Calculated properties

Within r2SCAN, a Zn atom (neighbours O at 1.87, 1.89 and 2.02 Å; H at 1.90 Å; nearest metal Zn at 2.74 Å; 1.9 Å from the defect) at interstitial H (charge 0; as H on metal; nearest metals Zn at 1.8 Å, Zn at 1.9 Å, Zn at 2.2 Å, Zn at 2.6 Å and Zn at 2.8 Å) in Ga-Zn-O in the amorphous phase (Ga:Zn at. ratio 1:1) (remark: a learned potential made the glass; the structure isn't a minimum in HSE06; this form is never the stable one in HSE06) is found to have an integrated s spin density within the atom's PAW sphere of -0.009 electrons, a n_p↑ − n_p↓ within the atomic PAW sphere of 0.007 electrons and a net spin of d character in the atom's projector augmented-wave sphere of 0.043 electrons.
An In atom (neighbours O at 2.10, 2.10, 2.13 and 2.14 Å; H at 2.06 Å; nearest metal Zn at 3.05 Å; 2.06 Å from the defect) at interstitial H (charge 0; as H on metal; nearest metals Zn at 1.8 Å, In at 2.1 Å, In at 2.7 Å, Ga at 3.2 Å and In at 3.5 Å) in amorphous InGaZnO4 cooled from the melt at 270 K/ps was studied in LAK on r2SCAN geometries (remark: a learned potential made the glass; the structure isn't a minimum in HSE06; this form is never the stable one in HSE06), where its integrated s spin density within the atom's PAW sphere equals -0.008 electrons, its n_p↑ − n_p↓ within the atomic PAW sphere equals 0.006 electrons and its net spin of d character in the atom's projector augmented-wave sphere equals 0.017 electrons.
An O atom (neighbours Zn at 1.94 Å (which has 3 O), Zn at 1.99 Å (3 O), In at 2.25 Å (6 O), In at 2.26 Å (5 O); 2.8 Å from the defect) at an O vacancy (charge +1; the missing O was bonded to 1 In, 1 Ga and 2 Zn; nearest metals Zn at 1.7 Å, Zn at 2.0 Å, In at 2.3 Å, Ga at 2.9 Å and Ga at 3.7 Å) in amorphous In-Ga-Zn oxide (In:Ga:Zn = 1:1:2) was studied in LAK on r2SCAN geometries (remark: a learned potential made the glass; this form is never the stable one in HSE06), where its integrated s spin density within the atom's PAW sphere equals 0.006 electrons and its n_p↑ − n_p↓ within the atomic PAW sphere equals 0.056 electrons.
Within LAK on r2SCAN geometries, an O atom (neighbours Ga at 1.84 Å (which has 4 O), In at 2.12 Å (4 O), In at 2.24 Å (6 O); 3.26 Å from the defect) at an O vacancy (charge +1; the missing O was bonded to 2 In and 1 Ga; nearest metals In at 1.7 Å, Ga at 1.8 Å, In at 2.5 Å, Ga at 2.9 Å and Zn at 3.0 Å) in amorphous In-Ga-Zn oxide (In:Ga:Zn = 2:3:1) (remark: a learned potential made the glass; this form is never the stable one in HSE06) is found to have an integrated s spin density within the atom's PAW sphere of 0.006 electrons and a n_p↑ − n_p↓ within the atomic PAW sphere of 0.078 electrons.
Within LAK on r2SCAN geometries, a Zn atom (neighbours O at 1.90, 1.92 and 1.94 Å; nearest metal Zn at 2.91 Å; 2.16 Å from the defect) at an O vacancy (charge +1; the missing O was bonded to 1 In, 1 Ga and 1 Zn; nearest metals In at 1.9 Å, Zn at 2.2 Å, Ga at 2.8 Å, Zn at 3.1 Å and Zn at 3.3 Å) in a-In–Ga–Zn–O with cation ratio In:Ga:Zn = 1:1:4 (remark: a learned potential made the glass; it may ionize in a larger cell; this form is never the stable one in HSE06) is found to have an integrated s spin density within the atom's PAW sphere of 0.006 electrons, a n_p↑ − n_p↓ within the atomic PAW sphere of 0.004 electrons and a net spin of d character in the atom's projector augmented-wave sphere of 0.007 electrons.
Within r2SCAN, an O atom (neighbours In at 2.09 Å (which has 5 O), In at 2.19 Å (6 O), In at 2.27 Å (5 O), In at 2.27 Å (5 O); 2.54 Å from the defect) at an O vacancy (charge +1; the missing O was bonded to 3 In and 1 Zn; nearest metals In at 2.1 Å, In at 2.3 Å, Zn at 2.6 Å, In at 2.7 Å and Zn at 2.9 Å) in a-In–Ga–Zn–O with cation ratio In:Ga:Zn = 3:1:1 (remark: a learned potential made the glass; it may ionize in a larger cell; this form is never the stable one in HSE06) is found to have an integrated s spin density within the atom's PAW sphere of 0.006 electrons and a n_p↑ − n_p↓ within the atomic PAW sphere of 0.018 electrons.
Within LAK on r2SCAN geometries, a Zn atom (neighbours O at 1.92, 1.95, 2.11 and 2.34 Å; H at 1.78 Å; nearest metal In at 3.22 Å; 1.78 Å from the defect) at interstitial H (charge 0; as H on metal; nearest metals Zn at 1.8 Å, Ga at 2.5 Å, Ga at 2.9 Å, Ga at 3.0 Å and Ga at 3.1 Å) in amorphous In-Ga-Zn oxide (In:Ga:Zn = 1:2:1) (remark: a learned potential made the glass; this form is never the stable one in HSE06) is found to have an integrated s spin density within the atom's PAW sphere of -0.005 electrons, a n_p↑ − n_p↓ within the atomic PAW sphere of 0.014 electrons and a net spin of d character in the atom's projector augmented-wave sphere of 0.054 electrons.
A Ga atom (neighbours O at 1.85, 1.89, 1.93 and 1.97 Å; nearest metal Ga at 2.87 Å; 2.0 Å from the defect) at an O vacancy (charge +1; the missing O was bonded to 3 Ga; nearest metals Ga at 1.7 Å, Ga at 2.0 Å, Ga at 2.3 Å, Ga at 3.1 Å and Ga at 3.6 Å) in a-Ga2O3 was studied in HSE06 on r2SCAN geometries (remark: a learned potential made the glass; this form is never the stable one in HSE06), where its integrated s spin density within the atom's PAW sphere equals 0.013 electrons, its n_p↑ − n_p↓ within the atomic PAW sphere equals 0.017 electrons and its net spin of d character in the atom's projector augmented-wave sphere equals 0.011 electrons.
An In atom (neighbours O at 2.12, 2.13, 2.13, 2.15 and 2.18 Å; nearest metal Zn at 2.98 Å; 4.74 Å from the defect) at an O vacancy (charge +1; the missing O was bonded to 1 In and 2 Zn; nearest metals In at 1.7 Å, Zn at 2.1 Å, Zn at 2.7 Å, In at 3.6 Å and In at 3.6 Å) in In-Zn-O in the amorphous phase (In:Zn at. ratio 5:1) was studied in HSE06 on r2SCAN geometries (remark: a learned potential made the glass; this form is never the stable one in HSE06), where its integrated s spin density within the atom's PAW sphere equals 0.002 electrons, its n_p↑ − n_p↓ within the atomic PAW sphere equals 0.002 electrons and its net spin of d character in the atom's projector augmented-wave sphere equals 0.001 electrons.
Within LAK on r2SCAN geometries, an O atom (neighbours In at 2.05 Å (which has 3 O), In at 2.07 Å (5 O), In at 2.08 Å (5 O); 2.78 Å from the defect) at an O vacancy (charge +1; the missing O was bonded to 3 In; nearest metals In at 1.7 Å, In at 2.2 Å, In at 2.3 Å, In at 3.2 Å and In at 3.6 Å) in a-In–Ga–Zn–O with cation ratio In:Ga:Zn = 10:1:1 (remark: a learned potential made the glass; this form is never the stable one in HSE06) is found to have an integrated s spin density within the atom's PAW sphere of 0.004 electrons and a n_p↑ − n_p↓ within the atomic PAW sphere of 0.059 electrons.
An H atom (neighbours Zn at 1.73 Å (which has 4 O), Zn at 1.79 Å (4 O); nearest O at 2.27 and 2.48 Å) with the most spin in its sphere at interstitial H (charge 0; as H on metal; nearest metals Zn at 1.7 Å, Zn at 1.8 Å, Zn at 2.4 Å, Zn at 2.7 Å and Zn at 3.4 Å) in amorphous Ga-Zn oxide (Ga:Zn = 1:5) was studied in LAK on r2SCAN geometries (remark: a learned potential made the glass; the structure isn't a minimum in HSE06; this form is never the stable one in HSE06), where its integrated s spin density within the atom's PAW sphere equals 0.156 electrons.
An O atom (neighbours Zn at 2.03 Å (which has 4 O), In at 2.12 Å (6 O), Zn at 2.16 Å (5 O), In at 2.20 Å (5 O); H at 2.27 Å; 2.27 Å from the defect) at interstitial H (charge 0; as H on metal; nearest metals Zn at 1.8 Å, Zn at 1.9 Å, In at 2.1 Å, Zn at 2.1 Å and In at 3.2 Å) in amorphous In-Ga-Zn oxide (In:Ga:Zn = 5:1:6) was studied in LAK on r2SCAN geometries (remark: a learned potential made the glass; the structure isn't a minimum in HSE06; this form is never the stable one in HSE06), where its integrated s spin density within the atom's PAW sphere equals 0.004 electrons and its n_p↑ − n_p↓ within the atomic PAW sphere equals 0.116 electrons.